Formula & Case & Method & Remark & Result \\
\hline
the reaction CH3CHCHCH2* → CH2CHCHCH2* + H* on Ru(10-11) & - & harmonic transition-state theory on r2SCAN+rVV10//rev-vdW-DF2 & the same calculation in rev-vdW-DF2 missed its lab check on barriers & log10(k$_{f}$/s⁻¹) at 200 °C 11.0; log10(k$_{f}$/s⁻¹) at 300 °C 11.3; log10(k$_{f}$/s⁻¹) at 400 °C 11.6; log10 k$_{b}$ (s⁻¹ per site, unit coverages) at 300 °C 5.5 \\
reaction Ta((CH3)3CN)(N(CH3)2)2(NH2)* + H* → Ta((CH3)3CN)(N(CH3)2)(NH2)* + HN(CH3)2* on N-terminated ε-TaN(10-11) & - & harmonic transition-state theory on rev-vdW-DF2 & this method missed its lab check on barriers; a lower minimum lies just before the saddle & log₁₀(k$_{1}$/s⁻¹), forward step, per site with θ = 1 for each adsorbed reactant, T = 200 °C -1.7; log₁₀(k$_{1}$/s⁻¹), forward step, per site with θ = 1 for each adsorbed reactant, T = 300 °C 1.3; log₁₀(k$_{1}$/s⁻¹), forward step, per site with θ = 1 for each adsorbed reactant, T = 400 °C 3.3 \\
the reaction TiH(NH)* → Ti(NH)* + H* on N/Ti-terminated TiN(100) & - & harmonic transition-state theory on optB88-vdW//rev-vdW-DF2 & the same calculation in rev-vdW-DF2 missed its lab check on barriers & log10(k$_{f}$/s⁻¹) at 200 °C -2.2; log10(k$_{f}$/s⁻¹) at 300 °C 0.6; log10(k$_{f}$/s⁻¹) at 400 °C 2.5; log10 k$_{b}$ (s⁻¹ per site, unit coverages) at 300 °C 10.1 \\
the reaction Mo(N(CH3)2)4* → Mo(N(CH3)2)3* + N(CH3)2* on Mo(110) precovered with 1.7 N(CH3)2 per nm² & 1.75 nm² cell & harmonic transition-state theory on r2SCAN+rVV10//rev-vdW-DF2 & the same calculation in rev-vdW-DF2 missed its lab check on clean surfaces' barriers; may be too fast, as any rise to the separated fragments isn't counted & log10(k$_{f}$/s⁻¹) at 200 °C 12.3; log10(k$_{f}$/s⁻¹) at 300 °C 12.4; log10(k$_{f}$/s⁻¹) at 400 °C 12.5; log10 of the reactive sticking coefficient at 300 °C, neglecting site blocking by the layer 0.0 \\
the reaction SiHBr2* → SiHBr* + Br* on Si/Ti-terminated C54-TiSi2(131) (axes a < b < c) & - & harmonic transition-state theory on rev-vdW-DF2 & this method missed its lab check on barriers & log10(k$_{f}$/s⁻¹) at 200 °C 12.3; log10(k$_{f}$/s⁻¹) at 300 °C 12.4; log10(k$_{f}$/s⁻¹) at 400 °C 12.5; log10 k$_{b}$ (s⁻¹ per site, unit coverages) at 300 °C 5.5 \\
decomposition of adsorbed SiI$_{2}$OC(CH$_{3}$)(CHC(CH$_{3}$)(O)) to adsorbed SiIOC(CH$_{3}$)(CHC(CH$_{3}$)(O)) and an adsorbed iodine atom on the silicon-terminated (011) surface of PtSi (indexed with b < a < c) & - & harmonic transition-state theory on optB88-vdW//rev-vdW-DF2 & the same calculation in rev-vdW-DF2 missed its lab check on barriers & log10(k$_{f}$/s⁻¹) at 200 °C 10.9; log10(k$_{f}$/s⁻¹) at 300 °C 11.2; log10(k$_{f}$/s⁻¹) at 400 °C 11.5; log10 k$_{b}$ (s⁻¹ per site, unit coverages) at 300 °C 7.9 \\
Ir(cyclo[CCHCHCHCH])(C$_{2}$H$_{4}$)$_{2}$* → Ir(C$_{2}$H$_{4}$)$_{2}$* + cyclo[CCHCHCHCH]* on the Al/Ir-terminated IrAl(110) surface & - & harmonic transition-state theory on optB88-vdW//rev-vdW-DF2 & the same calculation in rev-vdW-DF2 missed its lab check on barriers & log10(k$_{f}$/s⁻¹) at 200 °C 7.3; log10(k$_{f}$/s⁻¹) at 300 °C 8.5; log10(k$_{f}$/s⁻¹) at 400 °C 9.3; log10 k$_{b}$ (s⁻¹ per site, unit coverages) at 300 °C 9.0 \\
the reaction SiF3* → SiF2* + F* on Ni-terminated δ-Ni2Si(100) (axes b < a < c) & - & harmonic transition-state theory on optB88-vdW//rev-vdW-DF2 & the same calculation in rev-vdW-DF2 missed its lab check on barriers & log10(k$_{f}$/s⁻¹) at 200 °C 3.0; log10(k$_{f}$/s⁻¹) at 300 °C 4.7; log10(k$_{f}$/s⁻¹) at 400 °C 5.9; log10 k$_{b}$ (s⁻¹ per site, unit coverages) at 300 °C 9.7 \\